Calculated properties

harmonic transition-state theory on r2SCAN+rVV10//rev-vdW-DF2 run on the reaction N2H4* → 2 NH2* on Ru(0001) precovered with 2.0 tmm per nm², 1.02 nm² cell, tmm: trimethylenemethane (remark: the same calculation in rev-vdW-DF2 missed its lab check on clean surfaces' barriers; any barrier to entering the layer is left out) finished: common logarithm of the reaction probability per surface collision from the gas phase at 300 °C, layer blocking not included = 0.0
transition-state theory with Eckart tunneling on ωB97M-V//ωB97X-D3(BJ) run on gas-phase protolysis NbCp(CO)4 + HCl → NbCl(CO)4 + CpH (remark: this method missed its lab check on rates; a lower saddle may exist) finished: log10 of the per-collision reaction probability at 100 °C in the high-pressure limit = -25.0, log10 of the per-collision reaction probability at 200 °C in the high-pressure limit = -20.6, log10 of the per-collision reaction probability at 300 °C in the high-pressure limit = -17.7, log10 of the per-collision reaction probability at 400 °C in the high-pressure limit = -15.6
PBEsol on HSE06 geometries run on SiO2/Si3N4, interstitial Si (charge 0; 6.6 Å into the amorphous Si3N4 from the interface; nearest its centre are Si at 0.0 Å, N at 1.8 Å and N at 1.8 Å) in a stack (remark: atoms' shifts narrowly missed their lab check; one small model of the interface; includes a wider rearrangement of the stack; a bond of the stack has broken) finished: initial-state Si 2p binding energy shift due to the defect, for a single atom 3.1 Å from the defect centre = -0.28 eV, initial-state N 1s binding energy shift due to the defect, for a single atom 3.2 Å from the defect centre = -0.61 eV, initial-state N 1s binding energy shift due to the defect, for a single atom 3.3 Å from the defect centre = -0.21 eV
DFT-r2SCAN run on amorphous In-Ga-Zn oxide (In:Ga:Zn = 3:1:2), O atom (bonded to 3 In and 1 Zn; 2.94 Å from the defect) at an O vacancy holding one H (charge -1; as H on metal; the missing O was bonded to 1 In and 3 Zn; nearest metals Zn at 1.7 Å, Zn at 1.9 Å, In at 2.0 Å, Zn at 2.1 Å and Zn at 3.3 Å) (remark: not checked against measurements; a learned potential made the glass; it may ionize in a larger cell; metals trap two of the electrons, and in HSE06 such forms are almost never as stable as charge +1; without the cell's charged background, about 0.2 eV higher per unit of positive charge; with the core hole its sign may differ) finished: O 1s binding energy shift in the initial-state approximation, relative to the O mean in the pristine film = 0.10 eV, defect-induced initial-state shift in the O 1s binding energy of the same atom = -0.02 eV
r2SCAN+rVV10 run on Si(111) with a monolayer of H (one on each outermost Si atom), etch step (*Si)SiBr3 + H(g) → *Si• + SiHBr3(g) (H• breaking the last Si-Si back bond), simulation cell of 1.15 nm² finished: vibrational zero-point energy of the separated products relative to that of the separated reactants = 0.21 eV
harmonic transition-state theory on rev-vdW-DF2 run on SiH3N(CH3)2* → N(CH3)2* + SiH3* on silicon-terminated tetragonal MoSi2(112) with 16.9 preadsorbed Si atoms/nm², in-plane cell area 1.24 nm² (remark: this method missed its lab check on clean surfaces' barriers; the surface itself rearranges; the layer has a lower arrangement that the search missed; the layer rearranges into a lower form than its reference; may be too fast, as any rise to the separated fragments isn't counted) finished: log10 of the forward rate coefficient in s⁻¹ at 200 °C = 7.5, log10 of the forward rate coefficient in s⁻¹ at 300 °C = 8.3, log10 of the forward rate coefficient in s⁻¹ at 400 °C = 8.8
RPBE on rescaled rev-vdW-DF2 geometries run on Zn in place of one Al atom in the top plane of the Al-terminated NiAl(100) surface (remark: the same calculation in rev-vdW-DF2 missed its lab check on pure metals) finished: segregation energy relative to the equivalent site 5.7 Å below the surface (negative if this site is favored) = -0.75 eV
DFT-r2SCAN run on amorphous InGaZnO_x (In/Ga/Zn molar ratio 1/2/1), O atom (bonded to 2 In and 1 Zn; 3.02 Å from the defect) at an O vacancy holding one H (charge -1; as H on metal; the missing O was bonded to 1 In and 2 Ga; nearest metals Ga at 1.9 Å, In at 2.0 Å, Ga at 2.5 Å, Zn at 2.7 Å and In at 3.1 Å) (remark: such values missed their lab check; a learned potential made the glass; metals trap two of the electrons, and in HSE06 such forms are almost never as stable as charge +1; includes a lasting rearrangement of the glass) finished: nuclear quadrupole coupling constant C_Q of ¹⁷O = 5.98 MHz, EFG asymmetry parameter η = 0.60
DFT-r2SCAN run on germanium (Ge) (Fd-3m), iron replacing germanium at the Shockley partial of 30° character, Burgers vector 1/6⟨112⟩, line along ⟨110⟩, glide plane (111), core structure: glide set, with its core atoms paired along the line, one defect per 16.1 Å of line finished: d_NN(Fe) at the dislocation core, q = -1 = 2.41 Å, net atomic charge of Fe at the dislocation core from Löwdin population analysis, charge state -1 = 0.83 e, local magnetic moment of Fe at the dislocation core, charge state -1 (Hirshfeld partitioning) = 2.86 μ_B, distance of the lowest-energy site from the dislocation core centre, charge state -1 = 2.1 Å, ΔV/V (Voronoi) of its most favorable site in the clean core (q = -1) = 8.5 %
harmonic transition-state theory on RPBE//rev-vdW-DF2 run on *MoO2Br2 → *MoO2Br + *Br on CO*-precovered Mo(321), 7.2 CO* nm⁻², in-plane cell area 1.11 nm² (remark: the layer rearranges into a higher form than its reference, and a lower one may exist; it may split as it lands; the saddle has no imaginary mode on a rigid slab; may be too fast, as any rise to the separated fragments isn't counted) finished: log10 of the forward rate coefficient in s⁻¹ at 200 °C = 5.0, log10 of the forward rate coefficient in s⁻¹ at 300 °C = 6.3, log10 of the forward rate coefficient in s⁻¹ at 400 °C = 7.2
PBEsol on r2SCAN geometries run on TiN(001)/m-HfO2(010)/TiN(001) stack with 7.5 extra O atoms per nm², N vacancy (4.4 Å into the electrode from the electrode's outer plane; nearest its centre are Ti at 2.2 Å, Ti at 2.2 Å and Ti at 2.3 Å) in a stack (remark: atoms' shifts narrowly missed their lab check; one small model of the interface) finished: defect-induced Ti 2p XPS binding energy shift in the initial-state approximation, averaged over 2 atoms located 2.2 Å from the center of the defect = -0.24 eV, defect-induced Ti 2p XPS binding energy shift in the initial-state approximation, averaged over 2 atoms located 2.3 Å from the center of the defect = -0.27 eV, initial-state Ti 2p binding energy shift due to the defect, for a single atom 2.4 Å from the defect centre = -0.17 eV, initial-state Ti 2p binding energy shift due to the defect, for a single atom 2.5 Å from the defect centre = -0.12 eV, initial-state N 1s binding energy shift due to the defect, for a single atom 2.8 Å from the defect centre = -0.05 eV, defect-induced initial-state N 1s binding-energy shift for one atom 2.9 Å from the defect center (lower-valued of 2 site types at that distance) = -0.02 eV
B3LYP-D4/C-PCM run on third transition state in the aqueous cleavage of the Si-N bond of Si(NH2)2-NH in the ring Si(NH2)2NH(SiH2NH)3 (a cluster model of silicon nitride) by H3PO4, 3 further explicit waters, etchant at 1 mol/L, associative path; at this point: Si-N breaks finished: Si–N distance to the leaving group = 2.722 Å, abs(ν_imag) = 80 cm⁻¹